Calculated properties

Calculations on solid C20H34Ge2N4 (SMILES CC[N]1[Ge][N](CC)c2cc3c(cc21)[N](CC(C)(C)C)[Ge][N]3CC(C)(C)C) (molecular solid crystallizing in P21/c, primitive cell containing 4 formula units) with rev-vdW-DF2 yield a mean Ge-N bond length of 1.893 Å, a shortest intermolecular Ge-C contact of 3.36 Å, a shortest intermolecular Ge-H contact of 2.97 Å and a shortest intermolecular Ge-Ge contact of 4.23 Å.